First-principles data

formula	space group	theory	result
LiPuRuRh	F$\bar{4}$3m, No. 216	DFT-r2SCAN	μ$_{0M}$ 0.74 T; Fermi-level spin polarization 93 %
V$_{2}$Fe$_{3}$Si	P6$_{3}$/mmc, No. 194	DFT-r2SCAN	imaginary part of the interband dielectric function at 0.5 eV 86; imaginary part of the interband dielectric function at 0.75 eV 63; imaginary part of the interband dielectric function at 1 eV 50; imaginary part of the interband dielectric function at 1.25 eV 37; imaginary part of the interband dielectric function at 1.5 eV 31; imaginary part of the interband dielectric function at 2 eV 27